{"formula": "tetragonal Ba₂Ag₂SeTeF₂", "sg": "P4mm", "case": "Se-site S, 1 of 4 replaced", "xc": "r2SCAN0", "computed widest DOS gap near the Fermi level EF [eV]": 3.216, "computed electronic gap between occupied and empty levels [eV]": 3.216}
{"formula": "rhombohedral Ga₂SeS", "sg": "R-3m", "case": "S-site Cl, 1 of 8 replaced", "xc": "rVV10", "remark": "doubtful", "net spin magnetisation per cell [μ_B]": 0.407, "largest atomic spin magnetic moment [μ_B]": 0.047}